DFT results

Formula, Space group, Case, Theory, Volume per atom [Å³/atom]
MgBaN₁₂, "F222, #22", -, PBEsol, 14
CdMgTeS, "Pm, #6", -, BLYP, 33
YP5, P21/m, -0.8% uniaxial strain along [010], PBEsol, 19
AlBN2, P3m1, +1% biaxial strain in the (0001) plane, PBEsol, 8